Calculated properties

According to r²SCAN, LuGaNb2O8 [Cm] has an E$_{f}$ of -2.9 eV atom⁻¹.

According to HSE06, BeZn$_{4}$Se$_{5}$ [R3m] (remark: doubtful: it includes the strain energy of another functional's geometry) has an E$_{f}$ of -0.9 eV atom⁻¹.

According to HSE06, Mo$_{2}$SnC [P-6m2] has an E$_{f}$ of 0.3 eV atom⁻¹.

At the r²SCAN level, CoAlRuCu [I4/mmm] shows an E$_{f}$ of -0.2 eV atom⁻¹.

According to PET-MAD-S 1.6 (machine-learned potential), Ca4GaSb [P4/mmm] has an E$_{f}$ of -0.7 eV atom⁻¹.

At the PET-OMat-S (machine-learned potential) level, CsLuSTe [R3m] shows an E$_{f}$ of -1.5 eV atom⁻¹.

According to PET-OMat-S (machine-learned potential), LaNi4Si [Cmmm] has an E$_{f}$ of -0.5 eV atom⁻¹.

At the LDA level, Al2In2NAsSb2 [Fmm2] shows an E$_{f}$ of -0.2 eV atom⁻¹.

At the LAK level, Ba$_{2}$Ca$_{4}$P$_{2}$SbAs [I4mm] (remark: doubtful: it includes the strain energy of another functional's geometry) shows an E$_{f}$ of -1.2 eV atom⁻¹.

At the PBEsol level, Hf$_{2}$InN [P6$_{3}$/mmc] shows an E$_{f}$ of -1.1 eV atom⁻¹.

According to r²SCAN, KRbTeSe [P3m1] has an E$_{f}$ of -1.0 eV atom⁻¹.

According to r2SCAN+SOC, Au$_{4}$Al$_{3}$ [I4/mmm] has an E$_{f}$ of -0.4 eV atom⁻¹.

According to PET-MAD-S 1.6 (machine-learned potential), AgHg$_{2}$AlSe$_{2}$S$_{2}$ [Cm] has an E$_{f}$ of -0.5 eV atom⁻¹.

At the LDA level, ZrV$_{3}$CN$_{3}$ [Amm2] (remark: doubtful: it includes the strain energy of another functional's geometry) shows an E$_{f}$ of -1.3 eV atom⁻¹.

According to optB88-vdW, Y4S2TeSeH4 [C2/m] (remark: doubtful: it includes the strain energy of another functional's geometry) has an E$_{f}$ of -1.6 eV atom⁻¹.

According to PBEsol, Ge$_{4}$S$_{3}$Te [C2/m] has an E$_{f}$ of -0.2 eV atom⁻¹.

According to MS0, WNi$_{3}$Mg$_{2}$ [P4/mmm] has an E$_{f}$ of 0.0 eV atom⁻¹.

According to SevenNet-0 (machine-learned potential), zinc orthostannate (Zn$_{2}$SnO$_{4}$) [I-42d] has an E$_{f}$ of -1.4 eV atom⁻¹.

At the TM level, TlAlPAs [Cc] shows an E$_{f}$ of -0.1 eV atom⁻¹.

According to HSE06, CaAu$_{2}$P$_{4}$ [I4/mmm] has an E$_{f}$ of -0.2 eV atom⁻¹.

At the r²SCAN level, BaSrCo$_{2}$Ga$_{2}$Sn$_{4}$ [Amm2] shows an E$_{f}$ of -0.3 eV atom⁻¹.

According to PBEsol, VPd$_{2}$Cu [P4/mmm] has an E$_{f}$ of -0.2 eV atom⁻¹.

At the HSE06 level, TaNb$_{2}$W$_{2}$Mo [Cmmm] shows an E$_{f}$ of -0.1 eV atom⁻¹.

At the PBEsol level, rubidium tin bromide (RbSnBr$_{3}$) [R-3c] shows an E$_{f}$ of -1.3 eV atom⁻¹.

At the PET-MAD-S 1.6 (machine-learned potential) level, lithium tetraselenophosphate (Li$_{3}$PSe$_{4}$) [Pmn2$_{1}$] shows an E$_{f}$ of -0.9 eV atom⁻¹.

At the SevenNet-l3i5 (machine-learned potential) level, In$_{3}$PtSn$_{8}$ [Pm-3m] shows an E$_{f}$ of 0.0 eV atom⁻¹.

At the PBEsol level, In$_{2}$AlGaTe$_{4}$ [P1] shows an E$_{f}$ of -0.3 eV atom⁻¹.

According to r2SCAN+rVV10, HfCo2Cu [P4/mmm] has an E$_{f}$ of -0.1 eV atom⁻¹.

According to r2SCAN+D3(BJ), CdAlB$_{4}$ [Immm] (remark: doubtful: it includes the strain energy of another functional's geometry) has an E$_{f}$ of 0.3 eV atom⁻¹.

According to LDA, Ca$_{4}$ZnCdAs$_{4}$ [Cm] (remark: doubtful: it includes the strain energy of another functional's geometry) has an E$_{f}$ of -1.0 eV atom⁻¹.

According to r²SCAN, LiCa$_{2}$BiO [P4/mmm] has an E$_{f}$ of -1.8 eV atom⁻¹.

According to HSE06, indium(III) arsenide (InAs) [I4/m] has an E$_{f}$ of 0.1 eV atom⁻¹. Experiment gives InAs (F-43m) a formation enthalpy of -58.6 kJ/mol, or -0.304 eV/atom (298 K).